compound & system & functional & remark & initial-state contribution to the O 1s binding energy shift from the average over O atoms in the defect-free film [eV] & initial-state contribution to the O 1s binding energy shift, referenced to the same atom with no defect present [eV] \\
\hline
amorphous InGaZnO₄ with a low mass density of 4.75 g cm⁻³ & O atom (bonded to 2 In and 2 Zn; to 1 In and 3 Zn without the defect; 3.02 Å from the defect) at interstitial H (charge -1; as H on metal; nearest metals Zn at 1.6 Å, Zn at 1.7 Å, Ga at 3.7 Å, In at 3.8 Å and Zn at 3.9 Å) & DFT-r2SCAN & not checked against measurements; a learned potential made the glass; usually not the lowest form at this charge; includes a lasting rearrangement of the glass; without the cell's charged background, about 0.2 eV higher per unit of positive charge; with the core hole its sign may differ & 0.13 & 0.23 \\